Simulation summary

At the r2SCAN+rVV10 level, the reaction N-H* + SiH(NMe2)3 → N-Si(NMe2)3* + H2 (first ligand exchange) on β-Si3N4(0001) with 6.0 surface NH2 and 6.0 surface NH species per square nanometre (1.50 nm² slab cell) shows a net charge of the reacting N atom from Bader analysis of the transition state of -1.85 e and a net charge of the reacting Si atom from Bader analysis of the transition state of 3.18 e.